Relaxed structures from a DFT study of CF2 adsorbed on bare Re(0001)

They can include metastable forms and reference structures, such as a clean host or a free molecule. Learned potentials proposed many of the starting structures, and made any amorphous part.

A slab (CF2Re64), relaxed in r2SCAN+rVV10 with the first 32 atoms held:
67
Lattice="11.0061 0 0 -5.503 9.5315 0 0 0 24" pbc="T T F"
Re 0 1.589 5
Re 2.752 1.589 5
Re 5.503 1.589 5
Re 8.255 1.589 5
Re -1.376 3.971 5
Re 1.376 3.971 5
Re 4.127 3.971 5
Re 6.879 3.971 5
Re -2.752 6.354 5
Re 0 6.354 5
Re 2.752 6.354 5
Re 5.503 6.354 5
Re -4.127 8.737 5
Re -1.376 8.737 5
Re 1.376 8.737 5
Re 4.127 8.737 5
Re 1.376 0.794 7.226
Re 4.127 0.794 7.226
Re 6.879 0.794 7.226
Re 9.63 0.794 7.226
Re 0 3.177 7.226
Re 2.752 3.177 7.226
Re 5.503 3.177 7.226
Re 8.255 3.177 7.226
Re -1.376 5.56 7.226
Re 1.376 5.56 7.226
Re 4.127 5.56 7.226
Re 6.879 5.56 7.226
Re -2.752 7.943 7.226
Re 0 7.943 7.226
Re 2.752 7.943 7.226
Re 5.503 7.943 7.226
Re 0.003 1.594 9.5
Re 2.744 1.596 9.499
Re 5.502 1.59 9.519
Re 8.252 1.59 9.518
Re -1.381 3.971 9.507
Re 1.373 3.982 9.515
Re 4.128 3.97 9.511
Re 6.876 3.97 9.519
Re -2.767 6.347 9.506
Re 5.512 6.344 9.502
Re -0.008 6.36 9.521
Re 2.752 6.359 9.518
Re 1.374 8.744 9.507
Re -1.381 8.754 9.511
Re 4.127 8.751 9.51
Re -4.13 8.731 9.57
Re 1.378 0.825 11.605
Re 4.138 0.799 11.593
Re 6.88 0.789 11.609
Re 9.62 0.799 11.598
Re -0.001 3.185 11.589
Re 2.755 3.187 11.591
Re 5.496 3.18 11.615
Re 8.261 3.177 11.608
Re 6.881 5.525 11.599
Re -1.381 5.559 11.599
Re 1.378 5.567 11.613
Re 4.137 5.559 11.598
Re 0 7.951 11.599
Re 2.754 7.951 11.598
Re -2.689 7.896 11.707
Re 5.445 7.899 11.704
C -4.131 8.266 13.188
F 1.38 0.14 13.759
F -4.129 7.553 14.335

A slab (CF2Re64), relaxed in r2SCAN+rVV10 with the first 32 atoms held:
67
Lattice="11.0061 0 0 -5.503 9.5315 0 0 0 24" pbc="T T F"
Re 0 1.589 5
Re 2.752 1.589 5
Re 5.503 1.589 5
Re 8.255 1.589 5
Re -1.376 3.971 5
Re 1.376 3.971 5
Re 4.127 3.971 5
Re 6.879 3.971 5
Re -2.752 6.354 5
Re 0 6.354 5
Re 2.752 6.354 5
Re 5.503 6.354 5
Re -4.127 8.737 5
Re -1.376 8.737 5
Re 1.376 8.737 5
Re 4.127 8.737 5
Re 1.376 0.794 7.226
Re 4.127 0.794 7.226
Re 6.879 0.794 7.226
Re 9.63 0.794 7.226
Re 0 3.177 7.226
Re 2.752 3.177 7.226
Re 5.503 3.177 7.226
Re 8.255 3.177 7.226
Re -1.376 5.56 7.226
Re 1.376 5.56 7.226
Re 4.127 5.56 7.226
Re 6.879 5.56 7.226
Re -2.752 7.943 7.226
Re 0 7.943 7.226
Re 2.752 7.943 7.226
Re 5.503 7.943 7.226
Re 0.011 1.585 9.534
Re 2.743 1.584 9.533
Re 5.507 1.588 9.51
Re 8.251 1.588 9.507
Re -1.376 3.977 9.509
Re 1.377 3.981 9.514
Re 4.127 3.978 9.51
Re 6.878 3.973 9.522
Re -2.749 6.353 9.512
Re 0 6.354 9.52
Re 2.754 6.356 9.519
Re 5.5 6.353 9.509
Re -4.125 8.749 9.533
Re -1.368 8.734 9.514
Re 1.378 8.739 9.519
Re 4.125 8.736 9.516
Re 4.136 0.789 11.587
Re 6.879 0.795 11.606
Re 9.617 0.797 11.589
Re -0.008 3.194 11.592
Re 2.758 3.181 11.588
Re 5.504 3.177 11.607
Re 8.255 3.177 11.603
Re -1.375 5.561 11.609
Re 1.384 5.56 11.603
Re 4.128 5.559 11.611
Re 6.878 5.562 11.606
Re -2.74 7.934 11.595
Re 0.006 7.943 11.599
Re 2.757 7.942 11.605
Re 5.506 7.932 11.591
Re 1.352 0.791 11.787
C 1.407 0.852 13.78
F 2.085 0.058 14.594
F 0.786 1.709 14.579

A slab (CF2Re64), relaxed in r2SCAN+rVV10 with the first 32 atoms held:
67
Lattice="11.0061 0 0 -5.503 9.5315 0 0 0 24" pbc="T T F"
Re 0 1.589 5
Re 2.752 1.589 5
Re 5.503 1.589 5
Re 8.255 1.589 5
Re -1.376 3.971 5
Re 1.376 3.971 5
Re 4.127 3.971 5
Re 6.879 3.971 5
Re -2.752 6.354 5
Re 0 6.354 5
Re 2.752 6.354 5
Re 5.503 6.354 5
Re -4.127 8.737 5
Re -1.376 8.737 5
Re 1.376 8.737 5
Re 4.127 8.737 5
Re 1.376 0.794 7.226
Re 4.127 0.794 7.226
Re 6.879 0.794 7.226
Re 9.63 0.794 7.226
Re 0 3.177 7.226
Re 2.752 3.177 7.226
Re 5.503 3.177 7.226
Re 8.255 3.177 7.226
Re -1.376 5.56 7.226
Re 1.376 5.56 7.226
Re 4.127 5.56 7.226
Re 6.879 5.56 7.226
Re -2.752 7.943 7.226
Re 0 7.943 7.226
Re 2.752 7.943 7.226
Re 5.503 7.943 7.226
Re 2.736 1.579 9.509
Re 5.498 1.586 9.494
Re 8.257 1.594 9.55
Re -1.379 3.966 9.55
Re 1.373 3.972 9.479
Re 4.125 3.975 9.507
Re 6.878 3.972 9.522
Re -2.751 6.36 9.494
Re -0.006 6.361 9.51
Re 2.751 6.355 9.515
Re 5.499 6.354 9.507
Re -1.379 8.739 9.507
Re 1.367 8.739 9.51
Re 4.125 8.74 9.479
Re -4.127 8.756 9.509
Re 0.022 1.576 9.591
Re 4.133 0.801 11.575
Re 6.869 0.787 11.584
Re 2.747 3.18 11.574
Re 5.499 3.167 11.601
Re -1.374 5.572 11.584
Re 1.374 5.553 11.593
Re 4.125 5.561 11.612
Re 6.885 5.569 11.601
Re -2.755 7.934 11.575
Re -0.002 7.944 11.597
Re 2.757 7.948 11.593
Re 5.498 7.945 11.574
Re 9.588 0.767 11.69
Re 0.002 3.227 11.69
Re 8.223 3.195 11.73
Re 1.426 0.765 11.83
C -1.328 2.356 12.975
F 1.327 0.822 13.736
F -1.332 2.357 14.308

A slab (CF2Re64), relaxed in r2SCAN+rVV10 with the first 32 atoms held:
67
Lattice="11.0061 0 0 -5.503 9.5315 0 0 0 24" pbc="T T F"
Re 0 1.589 5
Re 2.752 1.589 5
Re 5.503 1.589 5
Re 8.255 1.589 5
Re -1.376 3.971 5
Re 1.376 3.971 5
Re 4.127 3.971 5
Re 6.879 3.971 5
Re -2.752 6.354 5
Re 0 6.354 5
Re 2.752 6.354 5
Re 5.503 6.354 5
Re -4.127 8.737 5
Re -1.376 8.737 5
Re 1.376 8.737 5
Re 4.127 8.737 5
Re 1.376 0.794 7.226
Re 4.127 0.794 7.226
Re 6.879 0.794 7.226
Re 9.63 0.794 7.226
Re 0 3.177 7.226
Re 2.752 3.177 7.226
Re 5.503 3.177 7.226
Re 8.255 3.177 7.226
Re -1.376 5.56 7.226
Re 1.376 5.56 7.226
Re 4.127 5.56 7.226
Re 6.879 5.56 7.226
Re -2.752 7.943 7.226
Re 0 7.943 7.226
Re 2.752 7.943 7.226
Re 5.503 7.943 7.226
Re 0.005 1.587 9.549
Re 2.746 1.587 9.523
Re 5.505 1.59 9.518
Re 8.251 1.589 9.497
Re -1.377 3.971 9.522
Re 1.375 3.969 9.509
Re 4.126 3.972 9.521
Re 6.873 3.97 9.509
Re 2.758 6.344 9.493
Re 5.491 6.349 9.494
Re -2.757 6.356 9.523
Re -0.001 6.362 9.515
Re -1.373 8.74 9.501
Re 1.373 8.74 9.495
Re -4.125 8.753 9.51
Re 4.124 8.741 9.592
Re 1.449 0.758 11.623
Re 4.122 0.79 11.595
Re 6.888 0.796 11.583
Re 0.016 3.233 11.618
Re 2.775 3.197 11.607
Re 5.504 3.163 11.614
Re 8.219 3.205 11.596
Re 1.383 5.547 11.585
Re -1.366 5.553 11.609
Re 4.129 5.556 11.596
Re 6.892 5.555 11.606
Re -2.737 7.946 11.583
Re -0.004 7.948 11.601
Re 9.539 0.837 11.714
Re 2.695 7.911 11.666
Re 5.568 7.863 11.703
C 4.182 8.684 12.909
F 0.039 1.658 13.133
F 4.159 8.723 14.253

A slab (CF2Re64), relaxed in rev-vdW-DF2 with the first 32 atoms held:
67
Lattice="11.06 0 0 -5.53 9.5782 0 0 0 24.1176" pbc="T T F"
Re 0 1.597 5.024
Re 2.765 1.597 5.024
Re 5.53 1.597 5.024
Re 8.295 1.597 5.024
Re -1.383 3.99 5.024
Re 1.383 3.99 5.024
Re 4.147 3.99 5.024
Re 6.913 3.99 5.024
Re -2.766 6.385 5.024
Re 0 6.385 5.024
Re 2.766 6.385 5.024
Re 5.53 6.385 5.024
Re -4.147 8.78 5.024
Re -1.383 8.78 5.024
Re 1.383 8.78 5.024
Re 4.147 8.78 5.024
Re 1.383 0.798 7.261
Re 4.147 0.798 7.261
Re 6.913 0.798 7.261
Re 9.677 0.798 7.261
Re 0 3.193 7.261
Re 2.765 3.193 7.261
Re 5.53 3.193 7.261
Re 8.295 3.193 7.261
Re -1.383 5.587 7.261
Re 1.383 5.587 7.261
Re 4.147 5.587 7.261
Re 6.913 5.587 7.261
Re -2.766 7.982 7.261
Re 0 7.982 7.261
Re 2.765 7.982 7.261
Re 5.53 7.982 7.261
Re 0.014 1.593 9.55
Re 8.29 1.596 9.549
Re -1.377 3.993 9.54
Re 4.141 3.992 9.543
Re -1.389 8.783 9.53
Re 4.146 8.783 9.53
Re 2.748 1.593 9.553
Re 5.532 1.597 9.552
Re 1.383 3.993 9.552
Re 6.911 3.995 9.555
Re -2.774 6.389 9.595
Re -0.001 6.383 9.553
Re 2.761 6.382 9.552
Re 5.535 6.386 9.594
Re -4.15 8.807 9.626
Re 1.38 8.785 9.559
Re 4.157 0.791 11.636
Re 9.675 0.788 11.635
Re -0.01 3.197 11.63
Re 2.782 3.194 11.63
Re -1.369 5.579 11.644
Re 4.137 5.58 11.648
Re -0.004 7.977 11.647
Re 2.772 7.98 11.65
Re 6.913 0.799 11.66
Re 5.522 3.198 11.657
Re 8.305 3.194 11.651
Re 1.387 5.582 11.651
Re -2.71 7.955 11.745
Re 5.483 7.959 11.741
Re 1.382 0.848 11.83
Re 6.917 5.551 11.773
C -4.151 7.233 13.025
F 1.402 0.778 13.763
F -4.15 7.229 14.37

A slab (CF2Re64), relaxed in vdW-DF2 with the first 32 atoms held:
67
Lattice="11.3362 0 0 -5.6681 9.8175 0 0 0 24.72" pbc="T T F"
Re 0 1.637 5.15
Re 2.835 1.637 5.15
Re 5.668 1.637 5.15
Re 8.503 1.637 5.15
Re -1.417 4.09 5.15
Re 1.417 4.09 5.15
Re 4.251 4.09 5.15
Re 7.085 4.09 5.15
Re -2.835 6.545 5.15
Re 0 6.545 5.15
Re 2.835 6.545 5.15
Re 5.668 6.545 5.15
Re -4.251 8.999 5.15
Re -1.417 8.999 5.15
Re 1.417 8.999 5.15
Re 4.251 8.999 5.15
Re 1.417 0.818 7.443
Re 4.251 0.818 7.443
Re 7.085 0.818 7.443
Re 9.919 0.818 7.443
Re 0 3.272 7.443
Re 2.835 3.272 7.443
Re 5.668 3.272 7.443
Re 8.503 3.272 7.443
Re -1.417 5.727 7.443
Re 1.417 5.727 7.443
Re 4.251 5.727 7.443
Re 7.085 5.727 7.443
Re -2.835 8.181 7.443
Re 0 8.181 7.443
Re 2.835 8.181 7.443
Re 5.668 8.181 7.443
Re 0.016 1.632 9.791
Re 2.815 1.632 9.793
Re 5.671 1.638 9.795
Re 8.495 1.637 9.792
Re -1.413 4.093 9.778
Re 1.417 4.094 9.793
Re 4.245 4.093 9.783
Re 7.083 4.098 9.802
Re -0.001 6.543 9.794
Re 2.829 6.543 9.794
Re 5.675 6.548 9.843
Re -2.845 6.55 9.844
Re -1.425 9.006 9.767
Re 1.415 9.005 9.801
Re 4.25 9.005 9.766
Re -4.254 9.034 9.891
Re 4.264 0.807 11.923
Re 9.913 0.803 11.923
Re -0.011 3.274 11.918
Re 2.851 3.271 11.918
Re 5.655 3.28 11.947
Re 8.517 3.276 11.942
Re -1.397 5.715 11.932
Re 1.422 5.719 11.943
Re 4.233 5.717 11.936
Re -0.002 8.175 11.936
Re 2.839 8.18 11.938
Re 7.085 0.82 11.953
Re 5.605 8.139 12.049
Re 1.415 0.895 12.137
Re 7.09 5.676 12.077
Re -2.761 8.135 12.053
C -4.254 7.433 13.319
F 1.427 0.759 14.107
F -4.252 7.402 14.697

A slab (CF2Re64), relaxed in rev-vdW-DF2 with the first 32 atoms held:
67
Lattice="11.06 0 0 -5.53 9.5782 0 0 0 24.1176" pbc="T T F"
Re 0 1.597 5.024
Re 2.765 1.597 5.024
Re 5.53 1.597 5.024
Re 8.295 1.597 5.024
Re -1.383 3.99 5.024
Re 1.383 3.99 5.024
Re 4.147 3.99 5.024
Re 6.913 3.99 5.024
Re -2.766 6.385 5.024
Re 0 6.385 5.024
Re 2.766 6.385 5.024
Re 5.53 6.385 5.024
Re -4.147 8.78 5.024
Re -1.383 8.78 5.024
Re 1.383 8.78 5.024
Re 4.147 8.78 5.024
Re 1.383 0.798 7.261
Re 4.147 0.798 7.261
Re 6.913 0.798 7.261
Re 9.677 0.798 7.261
Re 0 3.193 7.261
Re 2.765 3.193 7.261
Re 5.53 3.193 7.261
Re 8.295 3.193 7.261
Re -1.383 5.587 7.261
Re 1.383 5.587 7.261
Re 4.147 5.587 7.261
Re 6.913 5.587 7.261
Re -2.766 7.982 7.261
Re 0 7.982 7.261
Re 2.765 7.982 7.261
Re 5.53 7.982 7.261
Re 5.525 1.595 9.543
Re 1.38 3.996 9.55
Re -2.766 6.39 9.543
Re 0.005 6.389 9.544
Re 1.382 8.774 9.544
Re -0.003 1.598 9.581
Re 2.76 1.591 9.604
Re 8.294 1.595 9.562
Re -1.382 3.993 9.562
Re 4.144 3.999 9.554
Re 6.914 3.99 9.559
Re 2.766 6.385 9.562
Re 5.521 6.384 9.554
Re -4.145 8.787 9.604
Re -1.386 8.782 9.604
Re 4.142 8.78 9.55
Re 6.909 0.796 11.643
Re 2.794 3.219 11.642
Re -1.382 5.591 11.643
Re 1.377 5.577 11.639
Re 5.522 7.944 11.642
Re 0.026 7.967 11.645
Re 2.771 7.991 11.639
Re 9.645 0.775 11.681
Re 0.004 3.232 11.681
Re 5.524 3.178 11.659
Re 8.263 3.211 11.659
Re 4.143 5.59 11.667
Re 6.922 5.599 11.659
Re 1.403 0.786 11.786
Re 4.168 0.811 11.762
Re -2.766 7.958 11.762
C -2.744 9.566 13.071
F -0.084 1.645 13.274
F -2.723 9.554 14.419

A slab (CF2Re64), relaxed in vdW-DF2 with the first 32 atoms held:
67
Lattice="11.3362 0 0 -5.6681 9.8175 0 0 0 24.72" pbc="T T F"
Re 0 1.637 5.15
Re 2.835 1.637 5.15
Re 5.668 1.637 5.15
Re 8.503 1.637 5.15
Re -1.417 4.09 5.15
Re 1.417 4.09 5.15
Re 4.251 4.09 5.15
Re 7.085 4.09 5.15
Re -2.835 6.545 5.15
Re 0 6.545 5.15
Re 2.835 6.545 5.15
Re 5.668 6.545 5.15
Re -4.251 8.999 5.15
Re -1.417 8.999 5.15
Re 1.417 8.999 5.15
Re 4.251 8.999 5.15
Re 1.417 0.818 7.443
Re 4.251 0.818 7.443
Re 7.085 0.818 7.443
Re 9.919 0.818 7.443
Re 0 3.272 7.443
Re 2.835 3.272 7.443
Re 5.668 3.272 7.443
Re 8.503 3.272 7.443
Re -1.417 5.727 7.443
Re 1.417 5.727 7.443
Re 4.251 5.727 7.443
Re 7.085 5.727 7.443
Re -2.835 8.181 7.443
Re 0 8.181 7.443
Re 2.835 8.181 7.443
Re 5.668 8.181 7.443
Re -0.005 1.639 9.827
Re 5.663 1.635 9.783
Re 8.501 1.635 9.806
Re -1.416 4.092 9.806
Re 1.413 4.096 9.792
Re 4.247 4.099 9.796
Re 7.086 4.09 9.803
Re 0.005 6.55 9.784
Re 2.835 6.544 9.805
Re 5.659 6.544 9.796
Re -2.836 6.55 9.783
Re 1.415 8.993 9.784
Re 4.244 9 9.792
Re 2.828 1.629 9.854
Re -4.247 9.008 9.854
Re -1.422 9.002 9.854
Re 7.078 0.816 11.931
Re 2.867 3.303 11.931
Re 5.661 3.256 11.949
Re -1.419 5.734 11.931
Re 1.41 5.716 11.927
Re 7.096 5.741 11.949
Re 5.658 8.138 11.931
Re 0.033 8.162 11.934
Re 2.84 8.193 11.928
Re 9.879 0.79 11.974
Re 0.004 3.322 11.974
Re 8.465 3.294 11.951
Re 4.245 5.73 11.958
Re 1.445 0.802 12.09
Re 4.276 0.833 12.068
Re -2.834 8.152 12.068
C -2.81 9.803 13.372
F -0.102 1.696 13.615
F -2.784 9.789 14.753
